Calculated properties

Q: What does DFT-r2SCAN give for Te-substituted GaAs (F-43m, As-site dopant fraction 6.25%, dopant concentration 1.4×10²¹ cm⁻³) (periodically repeated neutral dopants, lattice constants fixed at the undoped r2SCAN values) (remark: not checked against measurements)?
A: The SOC-induced change in EF − E_CBM (undoped host, rigid-band approximation, same electron concentration) is -0.001 eV.

Task: estimate the DFT-r2SCAN result for W-doped SnO2 (P42/mnm, 2.08% of Sn sites substituted, 5.7×10²⁰ cm⁻³) (periodically repeated neutral dopants, lattice constants fixed at the undoped r2SCAN values) (remark: not checked against measurements).
Answer: SOC-induced change in EF − E_CBM (undoped host, rigid-band approximation, same electron concentration) -0.001 eV

Q: What does DFT-r2SCAN give for ZnO (space group P6_3mc) doped with 8.8×10²⁰ cm⁻³ of Zr replacing 2.08% of the Zn atoms (periodically repeated neutral dopants, lattice constants fixed at the undoped r2SCAN values) (remark: not checked against measurements)?
A: The SOC-induced change in EF − E_CBM (undoped host, rigid-band approximation, same electron concentration) is 0.000 eV.

Q: What does DFT-r2SCAN give for SnO2:As (P42/mnm, 6.25% of the Sn sublattice, [As] = 1.7×10²¹ cm⁻³) (periodically repeated neutral dopants, lattice constants fixed at the undoped r2SCAN values) (remark: not checked against measurements)?
A: The SOC-induced change in EF − E_CBM (undoped host, rigid-band approximation, same electron concentration) is -0.001 eV.

Q: What does DFT-r2SCAN give for SiGe (F-43m) with B replacing 1.56% of the Ge atoms (3.7×10²⁰ cm⁻³) (neutral dopants arranged periodically in an ordered alloy, cell fixed to the undoped r2SCAN cell) (remark: not checked against measurements)?
A: The spin-orbit correction to the Fermi level's depth below the valence band maximum of the undoped host with rigid bands at the same hole density is 0.053 eV.

Q: What does DFT-r2SCAN give for Si (Fd-3m) doped with 1.56 at.% substitutional Tl (7.7×10²⁰ cm⁻³) (periodically repeated neutral dopants, lattice constants fixed at the undoped r2SCAN values) (remark: not checked against measurements)?
A: The spin-orbit correction to the Fermi level's depth below the valence band maximum of the undoped host with rigid bands at the same hole density is 0.015 eV.

Task: estimate the DFT-r2SCAN result for Mg-substituted InAs (F-43m, In-site dopant fraction 6.25%, dopant concentration 1.1×10²¹ cm⁻³) (ordered neutral dopants, lattice constants fixed at pristine r2SCAN+rVV10 values) (remark: not checked against measurements).
Answer: spin-orbit correction to the Fermi level's depth below the valence band maximum of the undoped host with rigid bands at the same hole density 0.102 eV

Q: What does DFT-r2SCAN give for Si3Ge (P-4m2) doped with aluminum to 3.8×10²⁰ cm⁻³ (3.12% of the germanium sites) (neutral dopants arranged periodically in an ordered alloy, cell fixed to the undoped r2SCAN cell) (remark: not checked against measurements)?
A: The spin-orbit correction to the Fermi level's depth below the valence band maximum of the undoped host with rigid bands at the same hole density is 0.036 eV.

Task: estimate the DFT-r2SCAN result for heavily antimony-doped 3C-SiC (F-43m, doping concentration 3.0×10²¹ cm⁻³, 6.25% Si-site substitution) (periodically repeated neutral dopants, lattice constants fixed at the undoped r2SCAN values) (remark: not checked against measurements).
Answer: SOC-induced change in EF − E_CBM (undoped host, rigid-band approximation, same electron concentration) 0.000 eV

Task: estimate the r²SCAN on r²SCAN+rVV10 geometries result for 2H-MoS2 (P63/mmc) with P on 2.08% of the S sites (7.7×10²⁰ cm⁻³) (bulk layered crystal, periodic array of neutral dopants, at the undoped r2SCAN+rVV10 lattice) (remark: not checked against measurements).
Answer: spin-orbit correction to the Fermi level's depth below the valence band maximum of the undoped host with rigid bands at the same hole density 0.000 eV

Task: estimate the DFT-r2SCAN result for GaAs (F-43m) with Mg replacing 1.56% of the Ga atoms (3.4×10²⁰ cm⁻³) (periodically repeated neutral dopants, lattice constants fixed at the undoped r2SCAN values) (remark: not checked against measurements).
Answer: spin-orbit correction to the Fermi level's depth below the valence band maximum of the undoped host with rigid bands at the same hole density 0.086 eV

Task: estimate the DFT-r2SCAN result for GaN (P63mc) with Be on 1.39% of the Ga sites (6.1×10²⁰ cm⁻³) (periodic array of neutral dopants, at the undoped r2SCAN lattice) (remark: not checked against measurements).
Answer: spin-orbit correction to the Fermi level's depth below the valence band maximum of the undoped host with rigid bands at the same hole density 0.002 eV

Task: estimate the r²SCAN on r²SCAN+rVV10 geometries result for 2H-MoS2 (P63/mmc) doped on the Mo site to Nb/(Nb + Mo) = 12.5% (2.3×10²¹ cm⁻³) (charge-neutral periodic doped supercell of the layered bulk, at the pristine r2SCAN+rVV10 lattice parameters) (remark: not checked against measurements).
Answer: spin-orbit correction to the Fermi level's depth below the valence band maximum of the undoped host with rigid bands at the same hole density -0.013 eV

Task: estimate the DFT-r2SCAN result for Si3Ge (P-4m2) doped with aluminum to 7.5×10²⁰ cm⁻³ (2.08% of the silicon sites) (ordered alloy, periodic array of neutral dopants, site beside 2 Si and 2 Ge, at the undoped r2SCAN lattice, site symmetry mm2) (remark: not checked against measurements; another form is close in energy, and other methods may prefer it).
Answer: spin-orbit correction to the Fermi level's depth below the valence band maximum of the undoped host with rigid bands at the same hole density 0.036 eV

Q: What does DFT-r2SCAN give for 3C-SiC (space group F-43m) with 0.926% of the Si atoms replaced by B (4.5×10²⁰ cm⁻³) (periodically repeated neutral dopants, lattice constants fixed at the undoped r2SCAN values) (remark: not checked against measurements)?
A: The spin-orbit correction to the Fermi level's depth below the valence band maximum of the undoped host with rigid bands at the same hole density is 0.004 eV.

Q: What does DFT-r2SCAN give for In-substituted SiGe (F-43m, Si-site dopant fraction 6.25%, dopant concentration 1.5×10²¹ cm⁻³) (neutral dopants arranged periodically in an ordered alloy, cell fixed to the undoped r2SCAN cell) (remark: not checked against measurements)?
A: The spin-orbit correction to the Fermi level's depth below the valence band maximum of the undoped host with rigid bands at the same hole density is 0.056 eV.

Q: What does DFT-r2SCAN give for 3C-SiC (space group F-43m) with 0.926% of the Si atoms replaced by Bi (4.5×10²⁰ cm⁻³) (periodically repeated neutral dopants, lattice constants fixed at the undoped r2SCAN values) (remark: not checked against measurements)?
A: The SOC-induced change in EF − E_CBM (undoped host, rigid-band approximation, same electron concentration) is -0.001 eV.

Task: estimate the DFT-r2SCAN result for InAs (F-43m) with Sn replacing 3.7% of the In atoms (6.6×10²⁰ cm⁻³) (ordered neutral dopants, lattice constants fixed at pristine r2SCAN+rVV10 values) (remark: not checked against measurements).
Answer: SOC-induced change in EF − E_CBM (undoped host, rigid-band approximation, same electron concentration) -0.002 eV

Q: What does DFT-r2SCAN give for heavily nitrogen-doped 3C-SiC (F-43m, doping concentration 1.5×10²¹ cm⁻³, 3.12% C-site substitution) (periodically repeated neutral dopants, lattice constants fixed at the undoped r2SCAN values) (remark: not checked against measurements)?
A: The SOC-induced change in EF − E_CBM (undoped host, rigid-band approximation, same electron concentration) is 0.000 eV.

Q: What does DFT-r2SCAN give for ZnO:Br (P63mc, [Br] = 2.6×10²¹ cm⁻³, 6.25% of O sites) (periodically repeated neutral dopants, lattice constants fixed at the undoped r2SCAN values) (remark: not checked against measurements)?
A: The SOC-induced change in EF − E_CBM (undoped host, rigid-band approximation, same electron concentration) is 0.000 eV.

Task: estimate the DFT-r2SCAN result for Si3Ge (P-4m2) with P on 0.694% of the Si sites (2.5×10²⁰ cm⁻³) (ordered alloy, periodic array of neutral dopants, site beside 4 Si, at the undoped r2SCAN lattice, site symmetry -42m) (remark: not checked against measurements; another form is close in energy, and other methods may prefer it).
Answer: SOC-induced change in EF − E_CBM (undoped host, rigid-band approximation, same electron concentration) 0.000 eV

Task: estimate the DFT-r2SCAN result for ZnO:Y (P63mc, [Y] = 1.2×10²¹ cm⁻³, 2.78% of Zn sites) (periodically repeated neutral dopants, lattice constants fixed at the undoped r2SCAN values) (remark: not checked against measurements).
Answer: SOC-induced change in EF − E_CBM (undoped host, rigid-band approximation, same electron concentration) 0.001 eV

Task: estimate the DFT-r2SCAN result for Tl-substituted SiGe (F-43m, Si-site dopant fraction 6.25%, dopant concentration 1.5×10²¹ cm⁻³) (neutral dopants arranged periodically in an ordered alloy, cell fixed to the undoped r2SCAN cell) (remark: not checked against measurements).
Answer: spin-orbit correction to the Fermi level's depth below the valence band maximum of the undoped host with rigid bands at the same hole density 0.056 eV

Task: estimate the DFT-r2SCAN result for substitutional Ge_(1−x)Tl_x (Fd-3m, x = 3.12%, [Tl] = 1.4×10²¹ cm⁻³) (periodic array of neutral dopants, at the undoped r2SCAN lattice, conduction band edge taken at L) (remark: not checked against measurements).
Answer: spin-orbit correction to the Fermi level's depth below the valence band maximum of the undoped host with rigid bands at the same hole density 0.092 eV